Calculated properties

formula & system & method & remark & only stable charge state within the gap of amorphous InGa$_3$Zn$_2$O$_8$ [e] \\
\hline
C on O's site with added H near the interface of amorphous Al2O3 on amorphous InGa3Zn2O8 & 1.8 Å into the amorphous InGa3Zn2O8 from interface 1 & DFT-HSE06 & one site in one model; shallow levels aren't counted; the passivant doesn't stay bonded at the defect; includes a wider rearrangement of the stack & 7 \\